Q: What does r²SCAN+U shifted to the HSE06 gap give for the manganese niobium fluoride MnNbF6 (space group Fm-3m)?
A: The refractive index n (λ → ∞) is 1.46, the high-frequency relative permittivity is 2.15, the refractive index n (λ = 589 nm) is 1.48, the lowest photon energy with direct absorption coefficient α_dir ≥ 1 μm⁻¹ is 5.09 eV, the computed absorption onset energy minus bandgap is 2.83 eV and the lowest photon energy with direct absorption coefficient α_dir ≥ 10 μm⁻¹ is 5.14 eV.

Q: What does r²SCAN shifted to the HSE06 gap + spin-orbit coupling give for the zinc beryllium telluride ZnBeTe2 (space group P3m1)?
A: The refractive index n (λ → ∞) is 2.65, the high-frequency relative permittivity is 7.03, the refractive index n (λ = 589 nm) is 2.84, the optical anisotropy Δn in the long-wavelength limit is 0.064, the birefringence Δn at 589 nm is 0.083 and the lowest photon energy with direct absorption coefficient α_dir ≥ 1 μm⁻¹ is 2.85 eV.

Task: estimate the r²SCAN+rVV10 shifted to the HSE06 gap result for the francium rubidium silver telluride FrRbAg2Te2 (space group P-3m1).
Answer: refractive index n (λ → ∞) 2.50, high-frequency relative permittivity 6.26, refractive index n (λ = 589 nm) 2.79, optical anisotropy Δn in the long-wavelength limit 0.531, birefringence Δn at 589 nm 0.767 and lowest photon energy with direct absorption coefficient α_dir ≥ 1 μm⁻¹ 1.32 eV

Task: estimate the r²SCAN+rVV10 shifted to the HSE06 gap result for SrP2S6 (space group C2/c).
Answer: refractive index n (λ → ∞) 2.31, high-frequency relative permittivity 5.33, refractive index n (λ = 589 nm) 2.43, optical anisotropy Δn in the long-wavelength limit 0.043, birefringence Δn at 589 nm 0.057 and constringence 14

Task: estimate the r²SCAN+rVV10 shifted to the HSE06 gap result for CuAsTe3 (space group Cmc21).
Answer: refractive index n (λ → ∞) 5.31, high-frequency relative permittivity 28.2, refractive index n (λ = 589 nm) 4.81, optical anisotropy Δn in the long-wavelength limit 0.770, birefringence Δn at 589 nm 0.554 and lowest photon energy with direct absorption coefficient α_dir ≥ 1 μm⁻¹ 0.56 eV

Q: What does r²SCAN shifted to the HSE06 gap give for CrSbS (space group P213)?
A: The refractive index n (λ → ∞) is 3.74, the high-frequency relative permittivity is 14.0, the refractive index n (λ = 589 nm) is 5.47, the lowest photon energy with direct absorption coefficient α_dir ≥ 1 μm⁻¹ is 1.70 eV, the computed absorption onset energy minus bandgap is 0.57 eV and the lowest photon energy with direct absorption coefficient α_dir ≥ 10 μm⁻¹ is 1.95 eV.

Task: estimate the r²SCAN shifted to the HSE06 gap result for La2OS2 (space group Ibam).
Answer: refractive index n (λ → ∞) 2.39, high-frequency relative permittivity 5.69, refractive index n (λ = 589 nm) 2.51, optical anisotropy Δn in the long-wavelength limit 0.088, birefringence Δn at 589 nm 0.105 and lowest photon energy with direct absorption coefficient α_dir ≥ 1 μm⁻¹ 2.96 eV

Q: What does r²SCAN+rVV10 shifted to the HSE06 gap give for the silver zinc indium selenide AgZnInSe3 (space group Cm)?
A: The refractive index n (λ → ∞) is 2.68, the high-frequency relative permittivity is 7.16, the refractive index n (λ = 589 nm) is 2.84, the optical anisotropy Δn in the long-wavelength limit is 0.034, the birefringence Δn at 589 nm is 0.247 and the lowest photon energy with direct absorption coefficient α_dir ≥ 1 μm⁻¹ is 1.06 eV.

Q: What does r²SCAN+rVV10 shifted to the HSE06 gap give for Sr8Sb4OF2 (space group I4/mmm)?
A: The refractive index n (λ → ∞) is 2.64, the high-frequency relative permittivity is 6.95, the refractive index n (λ = 589 nm) is 3.04, the optical anisotropy Δn in the long-wavelength limit is 0.081, the birefringence Δn at 589 nm is 0.093 and the lowest photon energy with direct absorption coefficient α_dir ≥ 1 μm⁻¹ is 1.67 eV.

Q: What does r²SCAN+U shifted to the HSE06 gap give for the yttrium aluminum chromium oxide Y3Al3Cr2O12 (space group Ia-3d)?
A: The refractive index n (λ → ∞) is 1.87, the high-frequency relative permittivity is 3.51, the refractive index n (λ = 589 nm) is 1.90, the constringence is 51, the lowest photon energy with direct absorption coefficient α_dir ≥ 1 μm⁻¹ is 5.19 eV and the computed absorption onset energy minus bandgap is 0.22 eV.

Q: What does r²SCAN shifted to the HSE06 gap + spin-orbit coupling give for the bismuth sulfide BiS2 (space group C2/m)?
A: The refractive index n (λ → ∞) is 3.16, the high-frequency relative permittivity is 9.99, the refractive index n (λ = 589 nm) is 3.58, the optical anisotropy Δn in the long-wavelength limit is 0.411, the birefringence Δn at 589 nm is 0.451 and the lowest photon energy with direct absorption coefficient α_dir ≥ 1 μm⁻¹ is 1.65 eV.

Q: What does r²SCAN shifted to the HSE06 gap give for Cs3Sc(AsO4)2 (space group P-3m1)?
A: The refractive index n (λ → ∞) is 1.74, the high-frequency relative permittivity is 3.02, the refractive index n (λ = 589 nm) is 1.76, the optical anisotropy Δn in the long-wavelength limit is 0.029, the birefringence Δn at 589 nm is 0.031 and the constringence is 51.

Task: estimate the r²SCAN+rVV10 shifted to the HSE06 gap result for CrPTeS3 (space group C2/m).
Answer: refractive index n (λ → ∞) 2.79, high-frequency relative permittivity 7.76, refractive index n (λ = 589 nm) 3.33, optical anisotropy Δn in the long-wavelength limit 0.542, birefringence Δn at 589 nm 0.978 and lowest photon energy with direct absorption coefficient α_dir ≥ 1 μm⁻¹ 2.03 eV

Q: What does r²SCAN+rVV10 shifted to the HSE06 gap give for Rb3TcCl7 (space group Cm)?
A: The refractive index n (λ → ∞) is 1.78, the high-frequency relative permittivity is 3.17, the refractive index n (λ = 589 nm) is 1.84, the optical anisotropy Δn in the long-wavelength limit is 0.020, the birefringence Δn at 589 nm is 0.029 and the constringence is 15.

Task: estimate the r²SCAN+U shifted to the HSE06 gap result for the gallium uranium bromide GaUBr5 (space group C2/c).
Answer: refractive index n (λ → ∞) 1.94, high-frequency relative permittivity 3.75, refractive index n (λ = 589 nm) 2.03, optical anisotropy Δn in the long-wavelength limit 0.133, birefringence Δn at 589 nm 0.170 and lowest photon energy with direct absorption coefficient α_dir ≥ 1 μm⁻¹ 2.75 eV

Q: What does r²SCAN+U shifted to the HSE06 gap give for CsNiAsF6 (space group C2)?
A: The refractive index n (λ → ∞) is 1.53, the high-frequency relative permittivity is 2.35, the refractive index n (λ = 589 nm) is 1.55, the optical anisotropy Δn in the long-wavelength limit is 0.065, the birefringence Δn at 589 nm is 0.070 and the constringence is 48.